## cubic La3Cu3Bi4 intermetallic [#220]
DFT-HSE06 results
calculated lowest direct bandgap: 0.60 eV
calculated Eg (with SOC): 0.27 eV

## (001) tetragonal Sr2CuO2Se surface [#123]
DFT-r2SCAN results
remark: may be polar
surface formation energy: 1.74 J m⁻²